DFT (LDA) predicts that ZnGeS2 (R-3m) has a volume of 17.0 Å³/atom.
WC gives marcasite-type RuAs2 (Pnnm) (+0.5% uniaxial strain along [010]) (remark: without LO-TO splitting) a top optical phonon of 300 cm-1.
PBE+D3(BJ) predicts that SnTiS$_{3}$Se (P3m1) (on the lattice of HfSnS3Se) has a mean distance to the nearest neighbour of 2.546 Å and a mean distance from the Ti site to its 6 nearest neighbours of 2.535 Å.
DFT-PBEsol gives Pb2HfRuO6 (C2/m) a density of states within about 0.2 eV of the Fermi level of 0.303 states/eV per atom, a spin polarisation near the Fermi level of -87.23 % and a largest spin moment on one atom of 1.348 μB.